Computed values

ordered Mo0.75W0.25S2 in P-6m2, no. 187; PBE+D3(BJ); directional harmonic mean hole mass ⟨1/m_h*⟩⁻¹ 0.722 m₀
LiCuBr2 in P-4m2, no. 115, under biaxial strain of +1.5% in the (001) plane; r2SCAN+D3(BJ); computed electronic band gap 2.2 eV
MgZnSi2O6 in R3, no. 146; MACE-MPA-0 (machine-learned potential); lowest zone-centre optic mode frequency (negative when imaginary) 135.9 1/cm
carbon (C), two-dimensional crystal, +3.2% equibiaxial in-plane strain; DFT-PBEsol; average nearest-neighbour interatomic distance 1.467 Å; thickness excluding van der Waals radii 0.000 Å; shortest bond length from C to its first coordination sphere 1.467 Å; longest C–X distance (X = first-shell neighbor) 1.467 Å
GeBi2In2S7 in P-3m1, no. 164; LAK (remark: doubtful: it includes the strain energy of another functional's geometry); formation enthalpy -0.5 eV per atom
HfSi2O6 in C222, no. 21; DFT (LDA); mean atomic volume 17 A^3/atom
ordered In0.5Ga0.5Se in P3m1, no. 156, under biaxial strain of -0.75% in the (0001) plane; HSE06@PBE; computed electronic band gap 1.3 eV
RbAu2Br3 in Cmcm; DFT-PBE; formation enthalpy -0.6 eV per atom